Simulation summary

HSEsol run on Cs₂AgCl₄ (Cmmm) finished: theoretical min. direct gap = 0.55 eV, crystal density = 3.87 g/cc, energy relative to competing phases = 10 meV per atom